InCu2Sc2 (#127) | r²SCAN | heat of formation: -0.42 eV per atom
RhNb2B2 (212) surface (#128) | r²SCAN | E_surf: 2.72 J m⁻²
NbTi3B3O13 (#146) | DD-RSH-CAM with spin-orbit coupling | calculated band-gap energy: 5.12 eV
MgSi2C2 (R-3m), temperature: 300 | r²SCAN | maximum directional lattice thermal conductivity at 300 K from the Boltzmann transport equation with r2SCAN: 59.31 W m-1 K-1 | κL (avg., isotopically pure, 300 K, r2SCAN-BTE): 58.01 W m-1 K-1 | r2SCAN BTE 4ph share of heat-carrying phonon scattering at T = 300 K: 7.9 % | Λ at κ_cum/κL = 0.5 (r2SCAN phonon BTE, 300 K): 43.8 nm | lattice thermal conductivity along the a axis at 300 K from the Boltzmann transport equation with r2SCAN: 59.31 W m-1 K-1 | κ_lat,b (300 K, BTE, r2SCAN): 59.31 W m-1 K-1